Computed values

Calculations on Nd2MnO4 (Fmmm, no. 69) with HSE06 yield a computed energy band gap of 0.0 eV.
With MS2, we obtain for a two-dimensional (2D) nanosheet of HfVS4 (both in-plane lattice constants changed by +4%) an IP of 6.4 eV.
With PBE, we obtain for L12 Ag3Au (Pm-3m) (on the lattice of Ag3In) a density of states within about 0.2 eV of the Fermi energy of 0.274 states/eV per atom.
With PET-OMat-S (machine-learned potential), we obtain for Fe2WMoO8 (P2, no. 3) ((010) biaxial strain, ε = +1.6%) an E_strain of 3.796 meV per atom and a mean in-plane stress σ_∥ (positive = tensile) of 3.244 GPa.